DFT results

DFT-PBEsol run on Pd2AuSi4 (No. 166), (10-11)-oriented surface, 10.0 Å thick finished: N(E) within ~0.2 eV of EF = 0.323 states/eV per atom
DFT-r2SCAN run on BaSr4Ca (No. 123) finished: cell volume per atom = 55.1 Å³ per atom
DFT-r2SCAN run on TaNb2Mo4W4 (No. 12) finished: N(E) within ~0.4 eV of EF = 0.434 states/eV per atom, mixing enthalpy with respect to C2/m TaNb2W8 and C2/m TaNb2Mo8 = -10.36 meV per atom
DFT-HSE06 run on Zn2SnGeW2O12 (No. 147) finished: theoretical band-gap energy = 3.87 eV
DFT-PBEsol run on TaMoFe4 (No. 164) (remark: doubtful) finished: formation energy = -0.17 eV atom⁻¹
DD-RSH-CAM run on ZnSe (No. 8), substitutional Cu impurity at the Zn site (Cu_Zn) (site 3 of 6), 1 of 18 replaced (remark: doubtful) finished: net μ_spin per cell = 0.000 Bohr magnetons, max. atomic spin moment ms = 0.000 Bohr magnetons
DFT-PBEsol run on TaCoAl2 (No. 123), (110)-oriented surface, 8.0 Å thick finished: total magnetic moment per atom = 0.12 Bohr magnetons per atom
r²SCAN+SOC run on PtSTe (No. 6), substitutional Sb impurity at the Te site (Sb_Te) (site 1 of 4), 1 of 8 replaced (remark: doubtful: it includes the strain energy of another functional's geometry) finished: ΔE_sub = -0.03 eV